Calculated properties

[transition-state theory on rev-vdW-DF2//r²SCAN+rVV10] bare tungsten(110), reaction [C8H18O3P]H* + HfCp(NMe2)3 → [C8H18O3P]Hf(C5H5)(NMe2)2* + HNMe2 (HfCp(NMe2)3 = (cyclopentadienyl)tris(dimethylamido)hafnium) at a full inhibitor layer of octylphosphonic acid (bound by OctPO3H2 → PC8H18O3* + ½ H2; 5.4 per nm²), 1.48 nm² cell, gas at 10 Pa (remark: not checked against measurements; from a constrained structure, not a true saddle; with estimated vibrations): base-10 logarithm of the unimolecular rate constant from the adsorbed state in s⁻¹ at 250 °C = -88.2
[HSE06-D3(BJ)//r²SCAN+rVV10] a-HfO₂ (6.7 OH/nm²), (cyclopentadienyl)trimethoxohafnium adsorbed on a full inhibitor layer of butanethiol (bound by BuSH + OH* → C4H9S* + H2O; 3.3 per nm²), less one molecule per cell,, 1.19 nm² cell (remark: not checked against measurements; one patch of a glass that a learned potential made): molecular adsorption energy (negative if bound) = -1.54 eV
[rev-vdW-DF2//r²SCAN+rVV10] TiN(111) surface with 1 ML of NH at the lattice positions of the next N layer, reaction N-H* + MoOCl4 → N-MoCl4(OH)*, 0.93 nm² cell (remark: not checked against measurements): ΔE_rxn (separated reactants → adsorbed products) = -0.85 eV
[r²SCAN+rVV10] bare ruthenium(0001), reaction C6H18NSi2* → CH2* + C5H16NSi2* at a full inhibitor layer of hexamethyldisilazane (bound by SiMe3(NHSiMe3) → Si2C6H18N* + ½ H2; 1.9 per nm²), 1.57 nm² cell: net Bader charge of the reacting Si atom at the TS = 2.74 e, net Bader charge of the reacting C atom at the TS = -0.95 e, net Bader charge of the reacting N atom at the TS = -1.87 e